Computed values

Formula & Symmetry & Functional & Result \\
\hline
Sr2MgBiSb & Cmc2_1, orthorhombic & r2SCAN+rVV10 and r2SCAN & largest longitudinal e 0.73 C/m²; largest longitudinal d 40.8 pC/N; largest shear d 49.5 pC/N; size of hydrostatic d 14.8 pC/N; largest longitudinal g 228 mV m/N; largest thickness coupling k2 10.5 % \\
Mg2MnO4 & P4_122, tetragonal & r2SCAN+U and HSE06 & largest longitudinal e 0.00 C/m²; largest longitudinal d 0.0 pC/N; largest shear d 0.3 pC/N; size of hydrostatic d 0.0 pC/N; largest longitudinal g 0.0 mV m/N; largest thickness coupling k2 0.0 % \\
BaAsO3 & P1, triclinic & r2SCAN meta-GGA & largest longitudinal e 0.94 C/m²; largest thickness coupling k2 14.8 %; largest shear thickness coupling k2 12.1 %; largest clamped film e31f 0.78 C/m² \\
BaAg2F8 & I-4, tetragonal & r2SCAN meta-GGA & largest longitudinal e 0.25 C/m²; largest longitudinal d 12.9 pC/N; size of hydrostatic d 0.0 pC/N; largest longitudinal g 209 mV m/N; largest thickness coupling k2 2.6 %; largest shear thickness coupling k2 7.9 % \\